We ran GGA-PBE on the (110) surface of HgTe (F-43m) (9.4 Å film) and found that its ionization potential is 4.99 eV. In experiments on HgTe (F-43m), the ionisation energy is 5.5 eV (photoelectric threshold).
We ran PBE0@PBE on the (100) surface of CaSrO4 (I422) (4.9 Å film) and found that its calculated energy gap is 5.00 eV.
When the (112̄0) ordered Cd₀.₅Zn₀.₅Se surface (R3m, #160) (6.3 Å thick film) is calculated with revPBE+D3(BJ), the ionization potential is 5.56 eV.
When a 2D form of hafnium zirconium selenide Hf₂ZrSe₆ (P3̄1m, #162) (4 ML) is calculated with PBE0@PBE, the calculated energy gap is 1.73 eV.
We ran GGA-PBEsol on Co substituting for Cr in a sheet of Cr2F3Cl3 (12.5% Co) and found that its thickness d from the bottommost to the topmost atom is 2.393 Å, its mean dopant-site bond length (CN = 3) is 2.031 Å and its change in the in-plane area per atom is 0.281 %.
When PbSiSe₃ (R3m, #160) is calculated with DFT-LDA, the N(E) within ~0.4 eV of EF is 0.236 states/eV per atom.
When a sheet of In3AlGa2Se6 is calculated with HSE, the calculated energy gap is 2.67 eV.
When copper replacing nickel (Cu_Ni) (next to 4 Co, 4 Ni and 4 Pt) in intermetallic Co₃Pt₂Ni₃ (P4̄m2, #115) (biaxial ε∥ = +0.8% on (001), 16.7% Cu) is calculated with GGA-PBE, the N(E) within ~0.4 eV of EF is 1.155 states/eV per atom, the spin polarization near the Fermi level is -55.64 %, the net spin magnetic moment per cell is 15.05 μB and the maximum spin magnetic moment on a single atom is 1.759 μB.
When the (010) BiSeCl surface (Pnma, #62) (8.3 Å thick film) is calculated with GGA-PBE, the γ_surf is 0.25 J/m².
When the (010) ordered Ba₀.₅Sr₀.₅ surface (Cmmm, #65) (10.1 Å thick film) is calculated with MACE-MPA-0 (machine-learned potential), the γ_surf is 0.26 J/m².
We ran DFT-LDA on carbon replacing nitrogen (C_N) (site 1 of 6) in indium gallium nitride InGa₅N₆ (P3m1, #156) (1 of 18 replaced) and found that its calculated largest gap near EF is 0.706 eV and its calculated highest occupied to lowest unoccupied eigenvalue gap is 0.000 eV.
We ran GGA-PBEsol on a neutral Cd vacancy in CdZnO2 (P-4m2) (under -2.4% of biaxial strain in the (001) plane (on the ordered crystal's own axes), 32-atom cell, from the pure elements) and found that its formation enthalpy is 4.29 eV.
We ran r2SCAN+rVV10 on a 2D form of orthorhombic SnS (Pnma, #62) (1 layer thick) and found that its ionization potential is 4.95 eV. As measured, SnS (Pnma) has an ionisation energy of 4.71 eV (single crystal, 300 K, XPS).
When a 2D form of BiInI₂Br₄ (P1, #1) (3 ML) is calculated with PBE0@PBE, the calculated energy gap is 3.58 eV.
When Hg₃Zn₃Te₄Se₂ (Cm, #8) is calculated with PET-MAD-S 1.6 (machine-learned potential), the K0 is 45 GPa.
When PdTeSe (P3m1, #156) is calculated with GGA-PBEsol, the lattice parameter a is 3.897 Å, the cell parameter along the c axis is 4.856 Å, the mass per unit volume is 8.137 g/cc, the average nearest-neighbor distance is 2.599 Å and the minimum distance between any two atoms is 2.574 Å.
When the vanadium tantalum niobium carbide VTaNbC₃ (Imm2, #44) is calculated with GGA-PBE, the ΔHf is -0.55 eV atom⁻¹.
We ran r²SCAN on the neutral tungsten self-interstitial (Wᵢ) in ordered W₀.₅Mo₀.₅O₃ (Pc, #7) (calculated in a cell of 32 atoms) and found that its maximum host-atom displacement is 0.645 Å.
When a (100) slab of cobalt nickel silicide CoNi₂Si₆ (I4/mmm, #139) (5.7 Å thick film) is calculated with r²SCAN (remark: doubtful: it includes the strain energy of another functional's geometry), the γ_surf is 1.73 J/m².
When the (010) surface of Sb4Se3Te3 (C2/m) (4.1 Å film) is calculated with DFT-LDA (remark: doubtful: it includes the strain energy of another functional's geometry), the γ_surf is 0.43 J/m².
We ran PET-OMat-S (machine-learned potential) on intermetallic Cu₃Ru (Pm3̄m, #221) and found that its ΔHf is 0.29 eV atom⁻¹.
We ran DFT-LDA on a 2D form of copper tin oxide CuSnO₂ (P4mm, #99) (2 ML) (remark: doubtful) and found that its N(E) within ~0.2 eV of EF is 0.293 states/eV per atom.
We ran r2SCAN+rVV10 on the (101̄0) ordered CuIn₀.₅Al₀.₅O₂ surface (P3̄m1, #164) (13.5 Å thick film) and found that its EA is 4.23 eV.
We ran GGA-PBE on a 2D form of zirconium tin telluride ZrSnTe₁₀ and found that its N(E) within ~0.4 eV of EF is 0.403 states/eV per atom.
When cobalt replacing iron (Co_Fe) (site 3 of 3) in indium iron oxide InFe₃O₆ (R3, #146) (1 of 12 replaced) is calculated with GGA-PBEsol, the lattice parameter a is 5.105 Å, the cell parameter along the c axis is 13.76 Å, the mean dopant-site bond length (CN = 6) is 1.925 Å and the relative change in volume per atom is -0.822 %.
When Ga2TeSe (Cm) is calculated with PBE+D3(BJ), the lattice parameter a is 16.91 Å, the b lattice parameter is 3.954 Å, the cell parameter along the c axis is 10.07 Å, the mass per unit volume is 5.270 g/cc, the average nearest-neighbor distance is 2.508 Å and the lattice angle β of the conventional cell is 103.7 degrees.
We ran MACE-MPA-0+D3(BJ) (machine-learned potential) on H₅AsP₂O₁₀ (P1̄, #2) and found that its K0 is 36 GPa.
We ran r²SCAN on the (110) intermetallic AgCuAl₂ surface (P4mm, #99) (4.0 Å thick film) and found that its calculated energy gap is 0.00 eV.
When BaAu5 (P6/mmm) is calculated with r²SCAN, the mass per unit volume is 13.37 g/cc, the average nearest-neighbor distance is 2.896 Å, the lattice parameter a is 4.679 Å, the cell parameter along the c axis is 7.351 Å and the avg. distance from Au to its 7 NNs is 2.918 Å. In experiments on BaAu5 (P6/mmm), a = 5.69, c = 4.54 Å (CaZn5 type).
When SiCO₄ (C222₁, #20) is calculated with SevenNet-0+D3(BJ) (machine-learned potential), the frequency of the lowest Γ-point optical mode (negative values denote imaginary frequencies) is 94.06 cm^-1.
When Bi substituting for Se (site 1 of 4) in In6Ga6TeS2Se9 (P31m) (1 in 9) is calculated with PET-OMAD-S+D3(BJ) (machine-learned potential), the energy of substitution is 2.04 eV.
When sulfur replacing chlorine (S_Cl) in matlockite-type BaFCl (P4/nmm, #129) (1 of 8 replaced) is calculated with mBJ, the net spin magnetic moment per cell is 1 μB and the maximum spin magnetic moment on a single atom is 0.600 μB.